formula	case	functional	remark	result
gaseous BMe2(NEtMe)	name: (ethylmethylamino)dimethylborane	G0W0@ωB97X-D3(BJ)//ωB97X-D3(BJ)	-	binding energy of occupied level 1, counted from the highest, with levels of like energy grouped 9.2 eV; binding energy of occupied level 2, counted from the highest, with levels of like energy grouped 10.8 eV; binding energy of occupied level 3, counted from the highest, with levels of like energy grouped 12.0 eV; binding energy of occupied level 4, counted from the highest, with levels of like energy grouped 12.4 eV; binding energy of occupied level 5, counted from the highest, with levels of like energy grouped 13.3 eV; binding energy of occupied level 6, counted from the highest, with levels of like energy grouped 13.9 eV
gaseous Al(allyl)	name: (allyl)aluminium	G0W0@ωB97X-D3(BJ)//ωB97X-D3(BJ)	-	binding energy of occupied level 1, counted from the highest, with levels of like energy grouped 8.2 eV
gaseous ZnEt(OSiMe3)	name: ethyl(trimethylsiloxo)zinc	G0W0@ωB97X-D3(BJ)//ωB97X-D3(BJ)	-	binding energy of occupied level 1, counted from the highest, with levels of like energy grouped 9.9 eV
gaseous AlMe2Ph	name: dimethyl(phenyl)aluminium	G0W0@ωB97X-D3(BJ)//ωB97X-D3(BJ)	-	binding energy of occupied level 1, counted from the highest, with levels of like energy grouped 9.1 eV
gaseous WOBr3	name: tribromooxotungsten	G0W0@ωB97X-D3(BJ)//ωB97X-D3(BJ)	not checked against measurements	binding energy of occupied level 1, counted from the highest, with levels of like energy grouped 8.1 eV; binding energy of occupied level 2, counted from the highest, with levels of like energy grouped 10.7 eV; binding energy of occupied level 3, counted from the highest, with levels of like energy grouped 11.1 eV; binding energy of occupied level 4, counted from the highest, with levels of like energy grouped 11.3 eV; binding energy of occupied level 5, counted from the highest, with levels of like energy grouped 12.0 eV; binding energy of occupied level 6, counted from the highest, with levels of like energy grouped 12.1 eV
gaseous Si(NMe2)2(OEt)	name: bis(dimethylamido)(ethoxo)silicon	G0W0@ωB97X-D3(BJ)//ωB97X-D3(BJ)	not checked against measurements	binding energy of occupied level 1, counted from the highest, with levels of like energy grouped 7.1 eV; binding energy of occupied level 2, counted from the highest, with levels of like energy grouped 8.6 eV; binding energy of occupied level 3, counted from the highest, with levels of like energy grouped 9.2 eV; binding energy of occupied level 4, counted from the highest, with levels of like energy grouped 10.9 eV; binding energy of occupied level 5, counted from the highest, with levels of like energy grouped 11.3 eV; binding energy of occupied level 6, counted from the highest, with levels of like energy grouped 12.3 eV
gaseous Co(iPr-amd)2	name: bis(N,N'-diisopropylacetamidinato)cobalt	G0W0@ωB97X-D3(BJ)//ωB97X-D3(BJ)	not checked against measurements	binding energy of occupied level 1, counted from the highest, with levels of like energy grouped 7.1 eV; binding energy of occupied level 2, counted from the highest, with levels of like energy grouped 7.2 eV; binding energy of occupied level 3, counted from the highest, with levels of like energy grouped 7.3 eV; binding energy of occupied level 4, counted from the highest, with levels of like energy grouped 7.5 eV; binding energy of occupied level 5, counted from the highest, with levels of like energy grouped 7.9 eV; binding energy of occupied level 6, counted from the highest, with levels of like energy grouped 8.0 eV
gaseous RuH2Cl	name: chlorodihydridoruthenium	G0W0@ωB97X-D3(BJ)//ωB97X-D3(BJ)	not checked against measurements; a species has a lower, rearranged form	binding energy of occupied level 1, counted from the highest, with levels of like energy grouped 8.7 eV; binding energy of occupied level 2, counted from the highest, with levels of like energy grouped 9.1 eV; binding energy of occupied level 3, counted from the highest, with levels of like energy grouped 9.2 eV; binding energy of occupied level 4, counted from the highest, with levels of like energy grouped 9.6 eV; binding energy of occupied level 5, counted from the highest, with levels of like energy grouped 9.7 eV; binding energy of occupied level 6, counted from the highest, with levels of like energy grouped 11.4 eV
gaseous [AlI3]2	name: aluminium triiodide dimer	G0W0@ωB97X-D3(BJ)//ωB97X-D3(BJ)	-	binding energy of occupied level 1, counted from the highest, with levels of like energy grouped 9.7 eV
gaseous TaClBr	name: bromochlorotantalum	G0W0@ωB97X-D3(BJ)//ωB97X-D3(BJ)	not checked against measurements; a ground state's spin is unsure	binding energy of occupied level 1, counted from the highest, with levels of like energy grouped 8.0 eV; binding energy of occupied level 2, counted from the highest, with levels of like energy grouped 9.0 eV; binding energy of occupied level 3, counted from the highest, with levels of like energy grouped 11.4 eV; binding energy of occupied level 4, counted from the highest, with levels of like energy grouped 11.9 eV; binding energy of occupied level 5, counted from the highest, with levels of like energy grouped 12.5 eV; binding energy of occupied level 6, counted from the highest, with levels of like energy grouped 14.0 eV
gaseous SiHBrI	name: bromoiodosilyl radical	G0W0@ωB97X-D3(BJ)//ωB97X-D3(BJ)	not checked against measurements	binding energy of occupied level 1, counted from the highest, with levels of like energy grouped 8.7 eV; binding energy of occupied level 2, counted from the highest, with levels of like energy grouped 10.2 eV; binding energy of occupied level 3, counted from the highest, with levels of like energy grouped 10.6 eV; binding energy of occupied level 4, counted from the highest, with levels of like energy grouped 11.1 eV; binding energy of occupied level 5, counted from the highest, with levels of like energy grouped 11.6 eV; binding energy of occupied level 6, counted from the highest, with levels of like energy grouped 12.0 eV
gaseous SnHEt	name: ethylhydridotin	G0W0@ωB97X-D3(BJ)//ωB97X-D3(BJ)	-	binding energy of occupied level 1, counted from the highest, with levels of like energy grouped 8.3 eV
gaseous SnMe2(OMe)2	name: dimethoxodimethyltin	G0W0@ωB97X-D3(BJ)//ωB97X-D3(BJ)	-	binding energy of occupied level 1, counted from the highest, with levels of like energy grouped 10.0 eV
gaseous SiMe(OMe)2	name: dimethoxo(methyl)silicon	G0W0@ωB97X-D3(BJ)//ωB97X-D3(BJ)	not checked against measurements	binding energy of occupied level 1, counted from the highest, with levels of like energy grouped 7.7 eV; binding energy of occupied level 2, counted from the highest, with levels of like energy grouped 10.7 eV; binding energy of occupied level 3, counted from the highest, with levels of like energy grouped 11.4 eV; binding energy of occupied level 4, counted from the highest, with levels of like energy grouped 11.5 eV; binding energy of occupied level 5, counted from the highest, with levels of like energy grouped 11.7 eV; binding energy of occupied level 6, counted from the highest, with levels of like energy grouped 11.7 eV
gaseous Ru(NH2)2	name: diamidoruthenium	G0W0@ωB97X-D3(BJ)//ωB97X-D3(BJ)	not checked against measurements; a ground state's spin is unsure	binding energy of occupied level 1, counted from the highest, with levels of like energy grouped 7.3 eV; binding energy of occupied level 2, counted from the highest, with levels of like energy grouped 7.5 eV; binding energy of occupied level 3, counted from the highest, with levels of like energy grouped 7.7 eV; binding energy of occupied level 4, counted from the highest, with levels of like energy grouped 8.3 eV; binding energy of occupied level 5, counted from the highest, with levels of like energy grouped 8.4 eV; binding energy of occupied level 6, counted from the highest, with levels of like energy grouped 8.6 eV
gaseous Ir(C2H4)	name: (ethylene)iridium	G0W0@ωB97X-D3(BJ)//ωB97X-D3(BJ)	not checked against measurements	binding energy of occupied level 1, counted from the highest, with levels of like energy grouped 7.2 eV; binding energy of occupied level 2, counted from the highest, with levels of like energy grouped 7.7 eV; binding energy of occupied level 3, counted from the highest, with levels of like energy grouped 7.9 eV; binding energy of occupied level 4, counted from the highest, with levels of like energy grouped 8.0 eV; binding energy of occupied level 5, counted from the highest, with levels of like energy grouped 8.3 eV; binding energy of occupied level 6, counted from the highest, with levels of like energy grouped 8.8 eV